According to r2SCAN+D4, CdGa2O4 (cadmium gallate) in P-42m (under biaxial strain of +1.2% in the (001) plane) has a minimum optical phonon frequency ω_min at the Γ point (imaginary modes negative) of 88.32 1/cm, a mean high-frequency relative permittivity of 3.570 and a static refractive index n(0) averaged over directions of 1.889. According to DFT-PBEsol, LaSnN in P4/nmm has a minimum optical phonon frequency ω_min at the Γ point (imaginary modes negative) of 25.52 1/cm, a phonon-limited electrical resistivity ρc at room temperature of 654.6 μΩ·cm and an electron mean free path at room temperature of 2.089 nm. At the DFT-PBEsol level, lithium niobate-type magnesium metatitanate (+2% [11-20] uniaxial strain) shows a minimum optical phonon frequency ω_min at the Γ point (imaginary modes negative) of 234.3 1/cm, a mean high-frequency relative permittivity of 5.152 and a static refractive index n(0) averaged over directions of 2.270. In the lab, unstrained MgTiO3 (geikielite (hexagonal), R-3) shows a refractive index of 2.19 (mean index). According to PET-MAD-S 1.6 (machine-learned potential), Pd2InF8 in C2/m has a minimum optical phonon frequency ω_min at the Γ point (imaginary modes negative) of 68.31 1/cm.